{"formula": "Ba2PdP", "sg": "No. 11", "xc": "r2SCAN+rVV10", "Ba 5p electron count per atom (filled states)": 6.0, "mean energy of the filled barium 5p states measured from the Fermi level [eV]": -14.16, "Pd 4d electron count per atom (filled states)": 9.5, "mean energy of the filled palladium 4d states measured from the Fermi level [eV]": -3.18, "P 3p electron count per atom (filled states)": 4.6, "mean energy of the filled phosphorus 3p states measured from the Fermi level [eV]": -2.70}
{"formula": "HfCoIn5", "sg": "P4/mmm", "xc": "r²SCAN", "In 5p electron count per atom (filled states)": 2.1, "mean energy of the filled indium 5p states measured from the Fermi level [eV]": -3.97}